Simulation summary

bare Ru(0001), reaction [C4H7O]* + Ru(chd)(CO)3 → [C4H7O]Ru(chd)(CO)2* + CO (Ru(chd)(CO)3 = tricarbonyl(1,3-cyclohexadiene)ruthenium) at a full inhibitor layer of butanal (bound by butanal → C4H7O* + ½ H2; 3.8 per nm²), 1.57 nm² cell / r2SCAN+rVV10 (remark: an unconfirmed saddle) / QTAIM charge of the reacting O atom at the transition state: -1.21 e / QTAIM charge of the reacting Ru atom at the transition state: 0.83 e / QTAIM charge of the reacting C atom at the transition state: 1.12 e
gas-phase reaction GaH2(OMe) → GaH3 + HCHO / CCSD(T)//PBE0-D3(BJ) (remark: not checked against measurements) / reaction enthalpy ΔH$_r$ at T = 298 K: 150.5 kJ/mol
Fe + Cu system (two neutral atoms in free space), lowest state found, referenced to the free atoms / scalar-relativistic PBE0 (remark: not checked against measurements) / V(r = 1.2 Å): 29.95 eV / V(r = 1.3 Å): 18.91 eV / V(r = 1.4 Å): 11.53 eV / V(r = 1.5 Å): 6.900 eV / V(r = 1.6 Å): 3.928 eV / V(r = 1.8 Å): 0.720 eV
interstitial H at the coincidence interface of Si-terminated NiSi2(111) with Ti-terminated TiN(111), Γ = 1/0.88 atoms/nm², 7:12 interface supercell, twisted by 10.9°, TiN lattice strained -2.8% and -2.8% / RPBE (remark: the same calculation in r2SCAN missed its lab check; an idealized interface, with no sites tried inside the TiN; the conductor would break within itself first) / Δ(2γ_int) per solute atom in the Rice-Wang model, solute on the NiSi$_2$ fracture surface (negative = embrittling): -0.04 eV